With PBEsol+SOC, we obtain for a (100)-oriented surface of PuCu$_{2}$Si$_{2}$ in I4/mmm (slab thickness = 3.9 Å) (remark: not the ground state) a surface energy of 1.8 J/m2.
Calculations on a (100)-oriented surface of IrIn$_{3}$ in Pnma (slab thickness = 3.7 Å) with PET-OMAD-S (machine-learned potential) yield a surface energy of 0.9 J/m2.